DFT results

Q: What does r²SCAN give for oxygen-site phosphorus in monoclinic HfO<sub>2</sub> (P2<sub>1</sub>/c, #14) (O site surrounded by 3 Hf atoms averaging 2.08 Å away, m<sub>tot</sub>(q = +3) = 0 μB, m<sub>tot</sub>(q = +2) = 1 μB, q = +3 not in its ground-state configuration) (remark: it has rearranged away from the named sites; one charge is never the lowest (negative U); this method missed its lab check)?
A: The triple donor level (3+/2+) above E<sub>v</sub> is 2.17 eV and the triple donor level (3+/2+) below E<sub>c</sub> is 2.42 eV.

Task: estimate the HSE06 result for carbon-site beryllium in 3C-SiC (F-43m, #216) (remark: a charge may not be stable).
Answer: donor level (1+/0) above E<sub>v</sub> 1.23 eV and donor level (1+/0) below E<sub>c</sub> 1.00 eV